DFT results

[HSE06] Ir2Co4AlGa5 (I4/mmm) (remark: doubtful): IrCo2Al3–IrCo2Ga3 mixing energy (P4/mmm endmembers as reference) = 12.67 meV per atom
[LDA] IrCo2AlGa2 (I4mm) (remark: doubtful: it includes the strain energy of another functional's geometry): IrCo2Al3–IrCo2Ga3 mixing energy (P4/mmm endmembers as reference) = 1.804 meV per atom